HSEsol gives Pt8Te (space group I4/mmm) an electronic DOS in a window of about ±0.4 eV centered on the Fermi energy of 0.710 states/eV per atom.
optB88-vdW gives the point defect Sb_Ru in B2 ruthenium aluminide (space group Pm-3m) (1/16 substitution) an electronic DOS in a window of about ±0.4 eV centered on the Fermi energy of 0.594 states/eV per atom.
v2-sregTM predicts that WNbPt2 (space group C2/m) has an electronic DOS in a window of about ±0.4 eV centered on the Fermi energy of 0.676 states/eV per atom.
LDA predicts that Mo3As (space group Pm-3n) has an electronic DOS in a window of about ±0.4 eV centered on the Fermi energy of 0.645 states/eV per atom.
PBEsol predicts that Sc2Hf5ZrN8 (space group I4/mmm) has an electronic DOS in a window of about ±0.4 eV centered on the Fermi energy of 0.282 states/eV per atom and an enthalpy of mixing ΔH_mix from the Pm-3m end members ScZr3N4 and ScHf3N4 of -1.942 meV atom⁻¹.
HISS gives the point defect Zr_Hf in HfNi6Sb (space group P4/mmm) (1/4 substitution) an electronic DOS in a window of about ±0.4 eV centered on the Fermi energy of 0.329 states/eV per atom.
PBEsol predicts that Zr2Ta3Si4 (space group P2_1/c) has an electronic DOS in a window of about ±0.4 eV centered on the Fermi energy of 0.349 states/eV per atom, a Voigt–Reuss–Hill shear modulus of 121.4 GPa, a VRH Young's modulus of 300.5 GPa, a Hill-averaged Poisson ratio of 0.238, a polycrystalline P-wave velocity of 6.091 km s⁻¹ and a transverse wave speed cT in a polycrystalline solid of 3.573 km s⁻¹.
HSE06 gives SrCuGe (space group P4/nmm) an electronic DOS in a window of about ±0.4 eV centered on the Fermi energy of 0.403 states/eV per atom.
rev-vdW-DF2 gives Mg substituting for Ti in TiNbSi (space group P31m) (1 in 9) an electronic DOS in a window of about ±0.4 eV centered on the Fermi energy of 0.590 states/eV per atom.
SG4 predicts that Mg5Ta4 (space group I4/mmm) has an electronic DOS in a window of about ±0.4 eV centered on the Fermi energy of 0.571 states/eV per atom.
r²SCAN predicts that CoIn6 (space group P4/mmm) has an electronic DOS in a window of about ±0.4 eV centered on the Fermi energy of 0.551 states/eV per atom.
HSE12 gives Os substituting for Ru in BaRu4Sb12 (space group Im-3) (1 in 8) an electronic DOS in a window of about ±0.4 eV centered on the Fermi energy of 0.451 states/eV per atom.